{"formula": "Ir4FeCa2Ge3", "sg": "P-4m2, no. 115", "xc": "DFT-r2SCAN", "remark": "not the ground state", "density of states within about 0.4 eV of the Fermi level [states/eV per atom]": 0.474, "spin polarisation near the Fermi level [%]": -24.83, "largest spin moment on one atom [μB]": 3.249}
{"formula": "In2TeSe", "sg": "R-3m, no. 166", "xc": "PBEsol+D3(BJ)", "density of states within about 0.4 eV of the Fermi level [states/eV per atom]": 0.483}
{"formula": "SnPdCa", "sg": "P31m, no. 157", "case": "Ag_{Pd} (next to 6 Ca and 3 Sn), 1 in every 9 substituted", "xc": "DFT-HSE06", "density of states within about 0.4 eV of the Fermi level [states/eV per atom]": 0.396}
{"formula": "PdFe4Hf", "sg": "F-43m, no. 216", "case": "V_{Fe}^×, 24-atom host supercell", "xc": "r2SCAN+rVV10", "density of states within about 0.4 eV of the Fermi level [states/eV per atom]": 0.685, "spin polarisation near the Fermi level [%]": -53.84, "net spin moment of the cell [μB]": 36.42, "largest spin moment on one atom [μB]": 2.775}